We ran DFT (r2SCAN) on Sc3Au2 (P4/mbm, no. 127) and found that its avg. Bader vol. (Sc) is 13.3 Å^3 and its avg. Bader vol. (Au) is 32.1 Å^3.
We ran r2SCAN+U on NiMn2SnO6 (P1) and found that its avg. Bader vol. (Ni) is 9.2 Å^3, its avg. Bader vol. (Mn) is 8.0 Å^3, its avg. Bader vol. (Sn) is 10.2 Å^3 and its avg. Bader vol. (O) is 12.0 Å^3.